Computed values

Formula, Symmetry, Functional, V/N [Å3/atom]
Cs4 F11 Fe2 Rb3, I4/mmm, r2SCAN+U, 21
ordered K0.5Na0.5TaO3, Fm-3m, r2SCAN, 12
Co2 Cs3 Fe3 O10, P21212, r2SCAN+U, 21
Be2 Cs1 O3 Rb1, C2/m, r2SCAN+rVV10, 17
Ba4 Mo9 S22, P1, r2SCAN+rVV10, 21
Ba1 Ga2 O4, Ima2, r2SCAN+U, 15
C2 Fe1 O6 Tl1, R-3, r2SCAN, 13
Ir1 Sc1 Si1, Pnma, r2SCAN, 16